Calculated properties

An Al substitutional on B (site 4 of 6) in monoclinic B3N2P (Cm) (1 in every 18 substituted) was studied in DFT-PBE, where its a equals 10.68 Å, its lattice parameter b equals 2.784 Å, its c lattice constant equals 6.810 Å, its mean dopant–nearest-neighbour distance equals 1.766 Å and its relative variation of the volume per atom equals 4.100 %.

Within DFT-PBEsol, rhombohedral GaInNSb (R3m) is found to have a V/N of 21.4 A^3/atom.

A P substitutional on Se in rhombohedral HgSe (R3m) ((111)-oriented, in-plane biaxial strain of -1.2%, 1 of 16 sites doped) was studied in DFT-PBEsol, where its substitution energy E_sub equals 0.97 eV.

A slab cut parallel to the (001) plane of Au2Ti (roughly 13 angstroms thick) was studied in DFT (r2SCAN) (remark: doubtful), where its work function φ equals 5.07 eV.

Within rev-vdW-DF2, a sheet of Sn2Pt2Se3S5 (remark: doubtful) is found to have an E_vac − E_VBM of 5.89 eV.

Within DFT-PBEsol, a Pb substitutional on Hf in AlB2-type HfB2 (P6/mmm) (Pb doping level: 25%) is found to have a density of states within about 0.4 eV of the Fermi energy of 0.154 states/eV per atom.

the B32 CdLi(111) surface (7.8 Å thick) was studied in DFT-PBEsol, where its density of states within about 0.2 eV of the Fermi energy equals 0.372 states/eV per atom.

Within DFT-PBEsol, a Ga substitutional on Al in rhombohedral ordered In0.5Al0.5As0.5Sb0.5 (R3m) (1 in every 7 substituted) is found to have a density of states within about 0.4 eV of the Fermi energy of 0.079 states/eV per atom.

A C substitutional on N in hexagonal WHfN2 (P-6m2) (1 in every 18 substituted) was studied in DFT-PBE, where its substitution energy E_sub equals 0.35 eV.

the orthorhombic GeZrO4(010) surface (Cmmm) (10.0 Å thick) was studied in PET-OMAD-S (machine-learned potential), where its surface energy per unit area equals 1.30 J/m².

Within MACE-MPA-0 (machine-learned potential), Pb3SnTe2S2 (P4/mmm) is found to have a highest zone-center phonon frequency of the computed cell of 181.7 1/cm.

Within RPBE, the hexagonal FeNi(11-20) surface (P-6m2) (7.4 Å thick) is found to have a magnetization M of 1.70 μB/atom.